DFT results

We ran PBEsol+DMFT on MoFe4(100) surface [I4/m] (thickness t = 9.6 Å) and found that its largest lasting moment of a d shell in the paramagnet is 2.578 μB and its largest instantaneous moment of a d shell is 2.791 μB.

When In substituting for Bi in Pd2BiO4 [P-1] (1 in 4) is calculated with PBEsol+DMFT, the largest lasting moment of a d shell in the paramagnet is 0.725 μB and the largest instantaneous moment of a d shell is 1.200 μB.